{"compound": "Ga2SbBi", "space_group": "I-42d", "method": "PBEsol", "V/N [A^3/atom]": 30}